- Ag3Zn2TaO6 [C2/m]: r²SCAN magnetic moment per atom 0.00 μB per atom
- YMnFeO₄ [No. 12]: r²SCAN magnetic moment per atom 0.00 μB per atom
- CsZr10O4N8 [P2/m]: r²SCAN magnetic moment per atom 0.00 μB per atom
- Ba₉Pd₆N₂ [No. 148]: r²SCAN magnetic moment per atom 0.00 μB per atom
- Sc₁₂Co₆Ge [No. 204]: r²SCAN magnetic moment per atom 0.03 μB per atom
- SbAsSe3 [Pnma]: HSE06+D3 magnetic moment per atom 0.00 μB per atom
- RbGdO₂ [No. 166]: r²SCAN magnetic moment per atom 0.00 μB per atom
- KHf₁₂B₁₆Bi₇ [No. 6]: r2SCAN+rVV10 magnetic moment per atom 0.00 μB per atom
- Chevrel-phase TmMo₆S₈: r²SCAN (remark: 4f moments left out) magnetic moment per atom 0.00 μB per atom
- Rb₂Mo₃Tc₃Sb₃Se₃ [No. 174]: r2SCAN+rVV10 magnetic moment per atom 0.00 μB per atom
- HfGe₂Se₂ [No. 129]: r2SCAN+rVV10 magnetic moment per atom 0.00 μB per atom
- Sc₃Mn₁₈Sn₁₉ [No. 12]: r²SCAN magnetic moment per atom 0.00 μB per atom
- tetragonal SrWO₄: HSEsol magnetic moment per atom 0.00 μB per atom
- Cs2PbC14Bi6 [P6/m]: r2SCAN+rVV10 magnetic moment per atom 0.00 μB per atom
- AgBiS₂ [No. 15]: r2SCAN+rVV10 magnetic moment per atom 0.00 μB per atom
- Hf₂GeSiO₈ [No. 119]: r²SCAN magnetic moment per atom 0.00 μB per atom
- GdGa₂₃B₈N₃₂ [No. 1]: r²SCAN (remark: the magnetic order is undecided) magnetic moment per atom 0.11 μB per atom
- Zr₂TaSi₂ [No. 71]: r²SCAN magnetic moment per atom 0.00 μB per atom
- SrPdO₃ [No. 62]: r²SCAN magnetic moment per atom 0.00 μB per atom
- SrCa₃CdO₅ [No. 160]: r²SCAN magnetic moment per atom 0.00 μB per atom
- CsPtCuC₄ [No. 67]: r2SCAN+rVV10 magnetic moment per atom 0.00 μB per atom
- CsSc₂ZrTe₂ [No. 123]: GGA-PBEsol magnetic moment per atom 0.00 μB per atom
- Mn₄Al₅Si₃ [No. 8]: r²SCAN magnetic moment per atom 0.00 μB per atom
- Na₃SrTaO₅ [No. 2]: r²SCAN magnetic moment per atom 0.00 μB per atom